1. Ge1 Hf2 Se2 Si1 (space group P4/nmm): DFT-r2SCAN net moment 0.00 μB per atom
2. ruthenium chromium antimonide (Ru<sub>2</sub>CrSb) (space group Fm-3m): DFT-r2SCAN energy of formation -0.10 eV per atom
3. Ti-Be-Al compound Ti<sub>2</sub>Be<sub>2</sub>Al (space group P4/mbm): DFT-PBE energy of formation -0.27 eV per atom
4. Li-Ca-Yb-Bi compound Li<sub>5</sub>CaYbBi<sub>3</sub> (space group I4mm): DFT-r2SCAN energy of formation -0.79 eV per atom
5. manganese iron tin antimonide (Mn<sub>3</sub>FeSnSb<sub>3</sub>) (space group C2/c): DFT-r2SCAN density 7.04 g/cm³, energy above competing phases 86 meV/atom, cohesive energy 3.25 eV/atom, states at Fermi level 0.48 per eV per atom
6. praseodymium actinium iodide (PrAcI<sub>6</sub>) (space group P-6): DFT-r2SCAN (remark: 4f levels left out) computed band gap 2.93 eV
7. hafnium niobium silicide (Hf<sub>3</sub>Nb<sub>2</sub>Si<sub>3</sub>) (space group P6<sub>3</sub>/mcm): DFT-r2SCAN volume 17.4 Å³ per atom
8. gadolinium silicide (GdSi<sub>2</sub>) (space group P6/mmm): DFT-r2SCAN energy of formation -0.57 eV per atom
9. sodium magnesium chloride (NaMgCl<sub>3</sub>) (space group R-3): r2SCAN+rVV10 density 2.29 g/cm³, energy above competing phases 5 meV/atom, cohesive energy 3.57 eV/atom
10. silver lead fluoride (AgPbF<sub>7</sub>) (space group P-1): DFT-HSE06 net moment 0.00 μB per atom
11. La2ZnO4 (space group Cmce): DFT-HSE06 computed band gap 3.28 eV
12. sodium cobalt oxide (Na<sub>2</sub>CoO<sub>3</sub>) (space group C2/m): DFT-r2SCAN volume 10.0 Å³ per atom
13. cubic perovskite BaSnO<sub>3</sub>: DFT-r2SCAN density 7.16 g/cm³, energy above competing phases -36 meV/atom, cohesive energy 5.23 eV/atom [measured: density = 7.232 g/cm³ (perovskite type, X-ray cell volume)]
14. potassium iodide (KI) (space group P-6m2): DFT-r2SCAN density 3.06 g/cm³, energy above competing phases 48 meV/atom, cohesive energy 2.71 eV/atom [measured: KI (Fm-3m): cohesive energy = 125.1 kcal/mol, or 2.712 eV per atom; KI (cubic, Fm-3m): density = 3.13 g/cm³ (specific gravity)]
15. F1 N1 Zr1 (space group R-3m): DFT-r2SCAN computed band gap 2.44 eV
16. palladium silver silicide (Pd<sub>2</sub>AgSi) (space group Cmcm): DFT-r2SCAN volume 15.2 Å³ per atom